First-principles data

crystal & system & theory & Fe-Br distance [Å] & Fe-C distance [Å] & Br-Fe-C angle [degrees] \\
\hline
gaseous FeBr(CO)⁻ & triplet, anion of: bromo(carbonyl)iron & ωB97X-D3(BJ) & 2.346 & 1.715 & 180 \\